Computed values

r2SCAN gives an In atom (bonded to 5 O; to 6 O without the defect; 2.77 Å from the defect) at an O vacancy holding two H (charge 0; as two H on metals; the missing O was bonded to 2 In, 1 Ga and 1 Zn; nearest metals Zn at 1.7 Å, Ga at 2.0 Å, In at 2.8 Å, In at 2.8 Å and In at 3.2 Å) in amorphous indium gallium zinc oxide with an atomic ratio of In:Ga:Zn = 3:2:1 (remark: not checked against measurements; a learned potential made the glass; includes a lasting rearrangement of the glass; with the core hole its sign may differ) an initial-state In 1s binding energy relative to the average for indium in the defect-free film of 0.93 eV and a change in the atom's initial-state In 1s binding energy on introducing the defect of 0.62 eV.